Crystal; Case; Functional; Remark; Result
pristine (111) facet of Pt; ordered monolayer of the phosphonic acid C12H11O3P (R-PO(OH)2 → RPO3H* + ½ H2, R = biphenyl-4-yl), 4.28 molecules/nm², 2 per cell; BEEF-vdW on rev-vdW-DF2 geometries; "this kind of calculation missed its lab check; such changes were mostly too negative"; overlayer-induced change in work function ΔW -1.92 eV
bare GaN(10-10); ordered monolayer of the phosphonic acid C6H7O3P (R-PO(OH)2 → RPO3H* + H*, R = phenyl, H* on a surface anion), 3.04 molecules per nm², 1 per cell; BEEF-vdW on rev-vdW-DF2 geometries; "this kind of calculation missed its lab check; such changes were mostly too negative; protons moved, so the layer isn't quite the equation's product"; work function change upon coating (vacuum level shift, no band bending) 0.48 eV
pristine (111) facet of Ir; ordered monolayer of the carboxylic acid C12H24O3 (R-COOH → RCOO* + ½ H2, R = 11-hydroxyundecyl), 4.49 molecules/nm², 2 per cell; rev-vdW-DF2; "this kind of calculation missed its lab check; such changes were mostly too negative"; overlayer-induced change in work function ΔW -2.32 eV
bare RuAl(110); ordered monolayer of the alcohol C18H38O (R-OH → RO* + ½ H2, R = octadecyl), 3.99 molecules per nm², 1 per cell; optB88-vdW on rev-vdW-DF2 geometries; "this kind of calculation missed its lab check; r2SCAN+rVV10's magnetism here may be an artefact; such changes were mostly too negative; noisy by about 0.05 eV"; overlayer-induced change in work function ΔW -1.90 eV
pristine (111) facet of Au; ordered monolayer of the carboxylic acid C13H23F3O2 (R-COOH → RCOO* + ½ H2, R = 12,12,12-trifluorododecyl), 3.92 molecules/nm², 2 per cell; BEEF-vdW on rev-vdW-DF2 geometries; "this kind of calculation missed its lab check; such changes were mostly too negative; without the herringbone reconstruction"; overlayer-induced change in work function ΔW 0.75 eV